DFT results

GaAlBiSb [P3m1], 1 + 1 superlattice; PBEsol; bulk modulus 47 GPa
Ta₄MoWCo₂ [No. 123], 1 + 1 superlattice; PET-OMat-S (machine-learned potential); bulk modulus 203 GPa
CaLaPbSn5 [Pmm2], 1 + 1 superlattice; PET-OMat-S (machine-learned potential); bulk modulus 47 GPa
Li₂Mg₂BiAs [No. 11], 2 + 2 superlattice; PET-OMat-S (machine-learned potential); bulk modulus 42 GPa
Na₂Ag₂TeSe [No. 99], 1 + 1 superlattice; PBEsol; bulk modulus 36 GPa
Hg₄TeSSe₂ [No. 156], 1 + 1 superlattice; PET-OMAD-S (machine-learned potential); bulk modulus 48 GPa
Ru₂RhNiAl₄ [No. 25]; PET-OMat-S (machine-learned potential); bulk modulus 184 GPa
Hf₂ZrCBN [No. 6], 1 + 1 superlattice; PET-OMat-S (machine-learned potential); bulk modulus 206 GPa
CoCuIn [P3m1]; SevenNet-0 (machine-learned potential); bulk modulus 138 GPa
Sc₂ZrAs₂Se₂ [No. 47]; MACE-MPA-0 (machine-learned potential); bulk modulus 76 GPa
La2AlGaO6 [P4/mmm], 1 + 1 superlattice; SevenNet-l3i5 (machine-learned potential); bulk modulus 186 GPa
VSiC₂ [No. 186]; PET-MAD-S 1.6 (machine-learned potential); bulk modulus 218 GPa